InGaZnO4 in the amorphous phase, Ga atom (bonded to 4 O; 2.97 Å from the defect) at interstitial H (charge -1; as H on metal; nearest metals Zn at 1.7 Å, Zn at 1.8 Å, Ga at 3.0 Å, Ga at 3.0 Å and Zn at 3.2 Å) | HSE06 on r2SCAN geometries (remark: such values missed their lab check; a learned potential made the glass; usually not the lowest form at this charge) | ⁷¹Ga quadrupolar coupling constant C_Q 14.4 MHz
the aqueous cleavage of the Si-O bond of Si(OH)2F-OSi(OH)3 (a cluster model of SiO2) by OH⁻ with N(CH3)4⁺, 3 further explicit waters, etchant at 1 mol/L, its parts already together, associative path | LC-ωPBE-D3(BJ)/SMD//B3LYP-D4 (remark: this method missed its lab check) | activation free energy at 25 °C (largest rise from the reactants or any earlier minimum) 47.6 kJ mol⁻¹ | log10 of the pseudo-first-order Eyring rate constant per bond in s⁻¹ at 25 °C and 1 mol/L preassociated etchant 4.5
a-SiO2 substrate with 4.1 Si-CH3 sites per square nanometre, reaction C-H* + RuO4 → C-(RuO4·H)*, 1.45 nm² cell, gas at 10 Pa | transition-state theory on r2SCAN+rVV10 (remark: this method missed its lab check on sticking probabilities; a lower, reacted state exists; may include the release of crowding strain; one patch of a glass that a learned potential made; the product can fall back, so it assumes a further step that takes 1 s; the slab may have a lower form) | log10 of the net rate per site in s⁻¹ at 150 °C, ignoring competing reactions -9.3 | log10 of the net rate per site in s⁻¹ at 250 °C, ignoring competing reactions -7.5 | log10 of the net rate per site in s⁻¹ at 350 °C, ignoring competing reactions -6.2 | log10 of the net rate per site in s⁻¹ at 450 °C, ignoring competing reactions -5.8
Pca2₁ ZrO2 with Sc on 3.12% and Nb on 3.12% of the cation sites, stress-free, one quasi-random Zr30ScNbO64 cell | r2SCAN+rVV10 | ECN of O 3.4 | mean interatomic distance from O to its bonded neighbors 2.140 Å
Rh (Fm-3m), As replacing Rh at the coherent twin interface with (111) twin plane | RPBE on r2SCAN geometries (remark: not checked against measurements) | E_seg at the site nearest the fault plane, negative for binding -0.067 eV
bare Mo(110), surface Mo atom (bonded to 10 Mo, and to O and C of the adsorbate; 0.1 Å above the adsorbate-free surface's top heavy atom) beside the adsorbed product of the step OMe* → O* + CH3* (earlier: OMe is adsorbed alone), coverage 0.89 per nm² | r2SCAN ΔSCF on r2SCAN+rVV10 geometries (remark: the product may have lower forms) | binding energy E_b of the molybdenum 3d5/2 level with respect to the Fermi energy after calibration to one experimental line 227.91 eV | Mo 3d5/2 chemical shift referenced to the substrate's own Mo 3d5/2 line 0.02 eV | Mo 3d5/2 initial-state shift vs. the substrate line 0.10 eV | final-state relaxation term in BE(Mo 3d5/2) − BE(substrate Mo 3d5/2) -0.08 eV
ferroelectric LiO3Ta (R3c), Li-site Zr (ZrLi), in the growth that favours it most, with chemical potentials relative to the elements of -2.44 eV for Zr and -1.49 eV for Li | r2SCAN with HSE06 band edges + a polaron self-interaction correction (remark: not checked against measurements) | ΔE_f(q = +2) with the Fermi energy at the VBM -6.96 eV
β-Si3N4(0001) with 6.0 NH2 and 6.0 NH per nm², reaction N-TaCl4* + NH3 → N-TaCl3(NH2)* + HCl (co-reactant's ligand exchange; following N-H* + TaCl5 → N-TaCl4* + HCl; the grafted Ta is bonded to one N of the surface; one surface proton has also moved), 1.50 nm² cell | transition-state theory on rev-vdW-DF2//r2SCAN+rVV10 (remark: r2SCAN+rVV10 missed its lab check on barriers; the products lie above the transition state; the saddle may be that of another motion) | base-10 logarithm of the rate constant (s⁻¹) at 300 °C, with the adsorbed state as the initial state 2.5 | base-10 logarithm of the rate constant (s⁻¹) at 400 °C, with the adsorbed state as the initial state 3.8
gaseous SiH2(C2H4)⁻, doublet, rearranged, anion of: (ethylene)dihydridosilicon | ωB97X-D3(BJ) (remark: the ion is at best metastable) | minimum internuclear distance r_min(Si–H) 1.537 Å | minimum internuclear distance r_min(Si–C) 1.998 Å
amorphous 1:3:6 indium-gallium-zinc oxide, Zn atom (bonded to 5 O; 3.63 Å from the defect) at an O vacancy holding one H (charge -1; as H on metal; the missing O was bonded to 1 In, 1 Ga and 2 Zn; nearest metals Ga at 1.9 Å, Zn at 2.0 Å, Zn at 2.3 Å, In at 2.9 Å and Zn at 3.5 Å) | r2SCAN (remark: not checked against measurements; a learned potential made the glass; it may ionize in a larger cell; metals trap two of the electrons, and in HSE06 such forms are almost never as stable as charge +1; without the cell's charged background, about 0.2 eV higher per unit of positive charge; with the core hole its sign may differ) | Zn 1s XPS binding energy shift (initial-state approximation) referenced to the mean of all Zn sites in the defect-free film -0.04 eV | ΔE_B(Zn 1s, initial state) with respect to the same site in the defect-free cell 0.04 eV
amorphous Si4O5N2, one He atom, at one cell's bottleneck, in a ring of 8 Si, 3 N and 5 O atoms, centred 1.98 Å from the nearest atom of the undisturbed glass, closest contact He to O 2.21 Å | rev-vdW-DF2 on r2SCAN+rVV10 geometries (remark: not checked against measurements; a learned potential made the glass) | bottleneck energy of the easiest permeation path through the glass, relative to the permeant in vacuum 0.51 eV | migration barrier from the lowest-energy site to the highest saddle point on the most favorable path through the glass 0.54 eV
cyclo[CH2CH2CH2CH2CH2CH2CH2CH2]_ads → cyclo[CH2CH2CH2CH2CH2CH2CH2CH]_ads + H_ads at the ruthenium (0001) surface | harmonic transition-state theory on rev-vdW-DF2 (remark: this method missed its lab check on barriers) | log10 k_f(200 °C) in s⁻¹ 6.7 | log10 k_f(300 °C) in s⁻¹ 7.8 | log10 k_f(400 °C) in s⁻¹ 8.6 | base-10 logarithm of the per-site reverse rate constant in s⁻¹ at 300 °C and unit coverages 5.8 | log10 γ at 300 °C, γ = reaction probability per gas-surface collision -1.4
wurtzite GaN alloyed with Sr and Hf at 25% and 25% of the cation sites, respectively, stress-free, one quasi-random Ga24Sr12Hf12N48 cell | r2SCAN+rVV10 (remark: not checked against measurements) | low-frequency dielectric constant for E ⊥ c, clamped cell 12.82 | clamped static relative permittivity along the c axis 15.63
anatase TiO2, (100) film at +1% biaxial strain, space group Imma, the ideal anatase cell's axes, single domain at 0 K and fixed strain | LDA (remark: the same calculation in r2SCAN+rVV10 missed its lab check) | ΔD/(ε_0 ΔE) normal to the film between E = ±1 MV/cm 48.1 | induced out-of-plane polarisation at a field of 1 MV/cm 4.17 μC/cm2 | out-of-plane energy storage density at 1 MV/cm 2.08 J/cm³
freestanding (011)-oriented ZrO2 thin film 8 cation layers thick, cut from the ferroelectric orthorhombic Pca2_1 phase, polar axis c, with 1 × (O²⁻ added on the positive face and O²⁻ taken off on the negative face) per 38 Å² cell | r2SCAN+rVV10 (remark: not checked against measurements; it may have no barrier to the lower form; only metastable) | fraction of the bulk polar displacement present at the slab centre, along the bulk polar direction 176 % | in-plane cation–anion polar displacement magnitude δ_∥ at the film center 0.328 Å | polar shift of the cation sublattice against the anion sublattice at the slab center, toward the positive face 0.393 Å
gaseous TaO2Cl, name: chlorodioxotantalum | ωB97M-V//ωB97X-D3(BJ) | energy change on structural relaxation of the cation after vertical ionization -0.31 eV | E(anion, optimized) − E(anion, neutral geometry) -0.15 eV